First-principles data

According to PBEsol ΔSCF on r2SCAN+rVV10 geometries, a C atom (bonded to 3 H and Al; one of 2 alike) of intact adsorbed AlMe2Cl on p(2×2) asymmetric-dimer reconstruction of clean Si(100) (adsorbate coverage of 0.85 per nm²) (remark: not checked against measurements; partly dissociated, with a bond stretched by over 18%; at best metastable, as a reacted form is lower) has a chemical shift of the carbon 1s binding energy relative to carbon bound to 3 H and Al in vapour-phase dimethylaluminium chloride of -1.68 eV. At the r2SCAN meta-GGA level, a Ga atom (bonded to 5 O; to 4 O without the defect; 3.20 Å from the defect) at an O vacancy holding one H (charge +1; as H on metal; the missing O was bonded to 3 Ga; nearest metals Ga at 1.7 Å, Ga at 1.9 Å, Ga at 2.1 Å, Ga at 3.3 Å and Ga at 3.4 Å) in amorphous Ga$_{2}$O$_{3}$ (a-Ga$_{2}$O$_{3}$) (remark: such values missed their lab check; a learned potential made the glass) shows a ⁷¹Ga quadrupole coupling C_Q (eQV_zz/h) of -6.1 MHz and a quadrupolar asymmetry parameter η$_{Q}$ of 0.65. At the DD-RSH-CAM level, Ru substituting for Sc (Ru$_{Sc}$) in monoclinic ScAl$_{7}$N$_{8}$ (Cm) (ordered phase of the alloy) shows a q$_{max}$ (stable charge states) of 3 e and a lowest value of q among the stable charge states of -2 e. At the HSE06 on r2SCAN geometries level, an O atom (bonded to 2 In, 1 Ga and 1 Zn; 3.58 Å from the defect) at an O vacancy holding one H (charge +1; as H on metal; the missing O was bonded to 2 In, 1 Ga and 1 Zn; nearest metals In at 2.1 Å, Zn at 2.2 Å, In at 2.2 Å, Ga at 2.4 Å and In at 3.6 Å) in a-In–Ga–Zn–O with cation ratio In:Ga:Zn = 10:1:1 (remark: such values missed their lab check; a learned potential made the glass) shows a ¹⁷O quadrupolar coupling constant C_Q of 3.13 MHz.